## PtRb2As2S6 (P-3)
r2SCAN+rVV10 shifted to the HSE06 gap results
ordinary refractive index at 589 nm: 3.19
refractive index n in the crystallographic c direction at λ = 589 nm: 2.58

## FeAl6Ge2 (P-62m)
DFT-r2SCAN results
Fe 3d projected DOS at the Fermi level (states/eV per Fe atom): 0.33
Al 3p projected DOS at the Fermi level (states/eV per Al atom): 0.099
Ge 4s projected DOS at the Fermi level (states/eV per Ge atom): 0.009
Ge 4p projected DOS at the Fermi level (states/eV per Ge atom): 0.15

## Ga2BaSi2O8 (P21/c)
r2SCAN + SOC results
spin-splitting energy ΔE (VB): 0.00 meV
linear spin-splitting coefficient for holes: 0.00 eV Å
spin-splitting energy ΔE (CB): 0.00 meV
conduction-band spin-splitting constant α: 0.00 eV Å

## Ir2GeSb (Pmc21)
DFT-r2SCAN results
density of states at the Fermi level: 0.15 per eV per atom

## MgGdB5O10 (P21/c)
DFT-r2SCAN results
average volume of gadolinium atoms by Bader partitioning: 14.0 Å3
average volume of magnesium atoms by Bader partitioning: 5.0 Å3
average volume of boron atoms by Bader partitioning: 1.3 Å3
average volume of oxygen atoms by Bader partitioning: 12.8 Å3

## Al3AuNiCoZr3 (P-6)
DFT-r2SCAN results
logarithmic derivative of the magnetic moment with respect to volume: 19.8
bulk modulus: 140 GPa

## NbZr (Pmmn)
DFT-r2SCAN results
real part of the relative permittivity at 633 nm: -6.6
Im(ε) at 633 nm: 19

## Bi4As2S3 (P-3m1)
r2SCAN+rVV10 results
VB1–VB2 splitting: 0.13 eV

## Ca2Cu3AlSi4 (P-4m2)
DFT-r2SCAN results
mean Bader effective charge Q_B of Ca: 1.38 e
mean Bader effective charge Q_B of Cu: -0.46 e
mean Bader effective charge Q_B of Al: 1.86 e
mean Bader effective charge Q_B of Si: -0.81 e

## BiCuF6 (Fm-3m)
DFT-r2SCAN results
energy offset ΔE to the next same-spin valence band: 1.46 eV

## Sn3Zn2O8 (C2/m)
DFT-HSE06 results
calculated direct gap E_g^dir: 3.28 eV
calculated band gap with SOC: 3.28 eV
calculated E_g^dir (with SOC): 3.28 eV

## Zn2SnSe4 (I-42m)
r2SCAN+rVV10 results
conduction-band density-of-states effective mass: 0.19 m_0
electron effective density of states (Nc) at room temperature: 2e+18 cm^-3
CB1–CB2 separation: 1.34 eV
effective hole mass: 0.75 m_0
density of states effective mass of holes: 1.5 m_0
effective density of states at the valence band edge at room temperature: 4.7e+19 cm^-3